formula	case	method	remark	BE(Hf 4f7/2) relative to E_vac of the surface prior to adsorption (single-line experimental calibration) [eV]
hydroxylated monoclinic HfO₂ (1̄11) facet with 2.3 terminal OH and 2.3 μ-OH groups per nm²	Hf atom (in C9H17HfN2; bonded to 2 N and 5 C, and to 2 O of the surface) of the adsorbed product of the step O-H* + HfCp(NMe2)3 → O-Hf(C5H5)(NMe2)2* + HNMe2, coverage 0.76 per nm²	r2SCAN ΔSCF on r2SCAN+rVV10 geometries	its lab check passed, but had no case like this; its calibration, in a metal, may not carry over; the product may have lower forms; less sure for a transition metal in a compound	21.05